Simulation summary

Crystal  Case  Method  Remark  Result
(2×1)-reconstructed Si(100) surface with each dimer atom capped by one F  C atom (in CF2; bonded to 2 F, and to 2 Si of the surface) of reacted CF2 (inserted into a surface Si-Si bond), areal coverage of 0.85 per square nanometer  r²SCAN ΔSCF on r²SCAN+rVV10 geometries  other products may be lower  C 1s BE (vs. E_vac of the adsorbate-free surface, one-point calibration to experiment) 293.61 eV
Al(iPr-amd)(C2H5)2 adsorbed on Al-terminated Ni2Al3(10-11)  iPr-amd: N,N'-diisopropylacetamidinate  optB88-vdW//rev-vdW-DF2  the same calculation in rev-vdW-DF2 missed its lab check on binding energies; some starts fell apart, so it may be short-lived  G_ads (harmonic), 10 Pa, 200 °C -0.12 eV; G_ads (harmonic), 10 Pa, 300 °C 0.26 eV; G_ads (harmonic), 10 Pa, 400 °C 0.64 eV